DFT-LDA predicts that Ti-substituted Pca2₁ ZrO2, 6.25% of cation sites ((001) film at 0% biaxial strain, one quasi-random Zr30Ti2O64 cell, uniform polarization reversal through the tetragonal structure) (remark: the same calculation in r2SCAN+rVV10 missed its lab check; real films switch at far lower fields) has an intrinsic coercive field from the maximum slope of the switching path, forward of 8.7 MV/cm and an Ec,int from the path's maximum slope, backward direction of 10.8 MV/cm.
r2SCAN+rVV10 predicts that polar Pca2₁ ZrO2 containing Fe on 12.5% of cation sites together with compensating O-site vacancies on 3.12% of O sites (stress-free, one quasi-random Zr28Fe4O62 cell, uniform polarization reversal with oxygen crossing the cation planes, through Pbcm) (remark: this method missed its lab check; includes an atom's hop to another site; an electronic state is unsure; real films switch at far lower fields) has an intrinsic coercive field from the maximum slope of the switching path, forward of 13.4 MV/cm and an Ec,int from the path's maximum slope, backward direction of 11.1 MV/cm.